Simulation summary

reaction TaI* → Ta* + I* on N-terminated ε-TaN(10-11)
functional: harmonic transition-state theory on RPBE//rev-vdW-DF2
base-10 logarithm of the forward reaction rate constant in s⁻¹ at 200 °C: 4.7
base-10 logarithm of the forward reaction rate constant in s⁻¹ at 300 °C: 6.0
base-10 logarithm of the forward reaction rate constant in s⁻¹ at 400 °C: 7.0
log10 of the reverse rate constant in s⁻¹ at 300 °C, per site at unit coverages: 11.0

the gas-phase reaction PH2(NHtBu) → PH + tBuNH2
functional: transition-state theory on PBE0-D3(BJ)
remark: not checked against measurements; the products need a change of spin
common logarithm of the unimolecular rate coefficient in the high-pressure limit (s⁻¹), 200 °C: -11.1
common logarithm of the unimolecular rate coefficient in the high-pressure limit (s⁻¹), 300 °C: -6.8
common logarithm of the unimolecular rate coefficient in the high-pressure limit (s⁻¹), 400 °C: -3.8

amorphous In-Ga oxide (In:Ga = 3:1), O atom (neighbours Ga at 1.79 Å (which has 4 O), In at 2.08 Å (5 O), In at 2.12 Å (6 O)), defect-free, quenched sample 2, 1 eV broadening, energy scale calibrated to ZnO's measured peak
functional: r²SCAN with a full core hole
remark: not checked against measurements; a learned potential made the glass
oxygen K-edge photoabsorption cross section at peak 1 of 4: 1.07 Mb
cross section at the 2nd of 4 maxima in the O K-edge NEXAFS: 0.81 Mb
O K-edge XAS peak height (absolute cross section, 3rd of 4 peaks): 0.56 Mb
maximum cross-section of the 4th of 4 peaks in the O K-edge absorption spectrum: 0.43 Mb

step in which adsorbed BH3 and adsorbed F react to give adsorbed BH2 and adsorbed HF on Ru(0001)
functional: r²SCAN+rVV10//rev-vdW-DF2
remark: the same calculation in rev-vdW-DF2 missed its lab check
activation barrier from reactants adsorbed at infinite separation: 1.21 eV

Si-terminated bare CoSi2(111) surface (outermost trilayer Si-Co-Si), C atom (in CH3Cl2Si; bonded to 3 H and Si) of reacted SiMeCl3 (split into CH3Cl2Si (on Co and Si) and Cl (on Co and Si)), coverage 0.91 per nm²
functional: RPBE ΔSCF on r²SCAN+rVV10 geometries
remark: not checked against measurements; other products may be lower
core-level C 1s binding-energy shift (relative to C bonded to 3 H and Si in gaseous SiMeCl3, after adding the adsorbate-free surface's work function): -1.90 eV

gas-phase reaction HfCl3(OiPr) → HfCl2(OiPr) + Cl
functional: ωB97M-V//PBE0-D3(BJ)
remark: not checked against measurements
reaction enthalpy for bond cleavage at 298 K: 512.6 kJ/mol
ΔG_rxn at 298 K and 1 bar: 473 kJ/mol
ΔG_rxn at 500 K and 1 bar: 445 kJ/mol
ΔG_rxn at 700 K and 1 bar: 418 kJ/mol

hexagonal V2AlC (P6_3/mmc, #194), Al vacancy hopping, self-diffusion
functional: PBEsol on r²SCAN geometries
remark: the same calculation in r2SCAN missed its lab check; diffusion in real samples may be far faster
Ea for diffusion, equilibrium cv, vs. bulk Al: 3.72 eV

HfO2/SiO2 on Si(001) (model 2), Hf atom (bonded to 5 O at 1.92 to 2.19 Å; 0.5 Å into the amorphous SiO2 from the SiO2/HfO2 interface nearest the channel's upper face) in a stack
functional: r²SCAN ΔSCF on HSE06 geometries
remark: atoms' shifts narrowly missed their lab check; one small model of the interface; a final state kept from drawing electrons into an empty level; the frozen core made Hf's shifts 21% too large in test molecules; includes this model's interface dipole
Hf 4f core-electron binding energy shift (ΔCEBE), with the a-HfO2 interior average set to zero: 0.82 eV

rhombohedral ZnInGaO4 (R3m, #160), point defect La_Ga, ordered model, neutral
functional: r2SCAN meta-GGA
La displacement from the ideal lattice site: 0.08 Å

cubic RuAl (Pm-3m, #221), Cl diffusing interstitially, under 1 bar of Cl2, as if the solution stayed dilute and no compound formed
functional: r²SCAN+rVV10 + harmonic transition-state theory on rescaled r²SCAN geometries and vibrations
remark: not checked against measurements; the small cell strains the saddle, raising its energy
log10 permeability in atoms/(m·s) at 100 °C: -63.3
log10 permeability in atoms/(m·s) at 400 °C: -27.2
log10 permeability in atoms/(m·s) at 800 °C: -10.4

B1 MgO, point defect S_O, charge 0, atom: O with 6 Mg at 1.97 to 2.13 Å, 4.2 Å from the defect
functional: r2SCAN meta-GGA
ground-state Bader charge of O: -1.67 e
Bader charge difference Δq of O (defective minus pristine crystal): 0.00 e

reaction Al(hfac)(CH3)2* → Al(hfac)(CH3)* + CH3* on Rh(111), hfac: hexafluoroacetylacetonate
functional: RPBE//rev-vdW-DF2
remark: the barrier may be far too high, as the path may not begin at the reactant's lowest pose; the path may not begin at the reactant's pose
Ea,app (from the gas-phase reactant): 0.59 eV

amorphous Al2O3 with 7.2 OH per nm², reaction O-H* + MoCl5 → O-MoCl4* + HCl at a full inhibitor layer of bis(dimethylamino)dimethylsilane (bound by SiMe2(NMe2)2 + H* → SiC4H12N* + C2H7N; 1.8 per nm²), 1.11 nm² cell
functional: r²SCAN+rVV10
remark: one patch of a glass that a learned potential made; the slab has a lower form
reacting H–Cl bond distance at the saddle point: 1.46 Å
reacting Mo–O bond distance at the saddle point: 1.86 Å
reacting O–H bond distance at the saddle point: 1.34 Å
reacting Mo–Cl bond distance at the saddle point: 2.76 Å

bare Mo(110) slab, reaction [CH3S]* + Mo(CO)6 → [CH3S]Mo(CO)5* + CO at a full inhibitor layer of methanethiol (bound by MeSH → CH3S* + ½ H2; 7.8 per nm²), less one molecule per cell,, 1.54 nm² cell
functional: rev-vdW-DF2//r²SCAN+rVV10
remark: not checked against measurements
ΔEr for forming the adsorbed products from the non-interacting reactants: 0.30 eV

amorphous In-Ga-Zn oxide (In:Ga:Zn = 4:1:1), In atom (bonded to 6 O; 3.93 Å from the defect) at an O vacancy (charge +2; the missing O was bonded to 4 In; nearest metals In at 2.3 Å, In at 2.3 Å, In at 2.5 Å, In at 2.6 Å and Ga at 3.7 Å)
functional: LAK on r²SCAN geometries
remark: such values missed their lab check, which had only other elements; a learned potential made the glass
nuclear quadrupole interaction constant C_Q(¹¹⁵In): 290 MHz

hexagonal Si (P6_3/mmc, #194), C substituting for Si at the I3-type (T2) stacking fault on the (0001) plane, charge 0
functional: HSE06 on r²SCAN geometries (VASP)
remark: not checked against measurements
segregation energy at the site closest to the fault plane (negative = bound): -0.017 eV
minimum segregation energy among sites near the fault, negative if attractive: -0.045 eV